DFT results

At the rev-vdW-DF2 level, Y₂Ge (R3̄m, no. 166) shows a softest optical mode frequency at q = 0 (negative if unstable) of 130.0 1/cm.
According to GGA-PBEsol, MoPt₃Al₂ (P4/mmm, no. 123) (in the MoRu₃Al₂ lattice) has a softest optical mode frequency at q = 0 (negative if unstable) of 87.28 1/cm.
According to r2SCAN+rVV10, Ni4TeS3 (Pm) (+1.5% uniaxial strain along [100]) has a softest optical mode frequency at q = 0 (negative if unstable) of 74.21 1/cm.
According to rVV10, Hf₂SnSSe₅ (P3m1, no. 156) has a softest optical mode frequency at q = 0 (negative if unstable) of 17.27 1/cm.
At the r²SCAN level, MgRh2In (Fm-3m) shows a softest optical mode frequency at q = 0 (negative if unstable) of 169.0 1/cm.
According to r²SCAN, Ti3Sn (Pm-3m) (+0.5% uniaxial strain along [111]) has a softest optical mode frequency at q = 0 (negative if unstable) of 160.1 1/cm.
At the r²SCAN level, ScBiS2 (C2/c) (-2.4% uniaxial strain along [010]) shows a softest optical mode frequency at q = 0 (negative if unstable) of 23.54 1/cm.
According to GGA-PBEsol, Sr₃SSe₂ (P3̄m1, no. 164) (-0.5% [11̄00] uniaxial strain) has a softest optical mode frequency at q = 0 (negative if unstable) of 80.08 1/cm.
According to r²SCAN, HfSn2GeO8 (Immm) has a softest optical mode frequency at q = 0 (negative if unstable) of 76.73 1/cm, a mean phonon thermal conductivity κph at a temperature of 300 K of 15.47 W/m-K and an orientation-averaged phonon thermal conductivity at 300 K for isotopically pure material of 15.75 W/m-K.
At the GGA-PBEsol level, ZnN6 (C2) (-2.4% biaxial strain in the (001) plane) shows a softest optical mode frequency at q = 0 (negative if unstable) of 42.89 1/cm, an average electronic part of the relative permittivity of 3.161 and a direction-averaged n(0) of 1.778.
At the PET-OMat-S (machine-learned potential) level, Sn2Pb2CGe3 (Pmm2) shows a softest optical mode frequency at q = 0 (negative if unstable) of 30.89 1/cm.
At the PET-MAD-S 1.6 (machine-learned potential) level, BaZnAl₃ (I4̄m2, no. 119) shows a softest optical mode frequency at q = 0 (negative if unstable) of 66.40 1/cm.